DFT results

We ran r2SCAN meta-GGA on CsAgPo in P4/nmm (remark: without LO-TO splitting) and found that its highest zone-center phonon is 86 cm-1.
We ran r2SCAN meta-GGA on tetragonal calcium selenate (CaSeO4) in I41/a, #88 and found that its bulk modulus is 89 GPa.
We ran HISS on Nb3Mn2Pd in P4/mmm and found that its volume is 14.9 Å³/atom.
When hexagonal ScKO2 in P63/mmc, #194 is calculated with DFT (PBEsol), the formation energy is -2.86 eV/atom.
We ran r2SCAN+rVV10 on monoclinic AlB2N3 in Cm, #8 and found that its lowest optical phonon at the zone centre (negative if imaginary) is 158.8 cm⁻¹, its mean lattice thermal conductivity at 300 K is 185.2 W/(m K) and its mean lattice thermal conductivity at 300 K with a single isotope of each element is 193.8 W/(m K).
We ran AM05 on monoclinic WYN3 in Pm, #6 and found that its hole mass (harmonic mean over directions) is 0.349 m_e.
When RuCu3Al4 in P4/mmm is calculated with r2SCAN meta-GGA, the density is 6.360 g/cm³, the mean distance to the nearest neighbour is 2.554 Å, the lattice constant a is 3.043 Å, the lattice constant c is 11.27 Å and the mean distance from the Cu site to its 14 nearest neighbours is 2.744 Å.
We ran rVV10 on monoclinic SnPdTe4 in C2/m, #12 and found that its volume is 30.0 Å³/atom.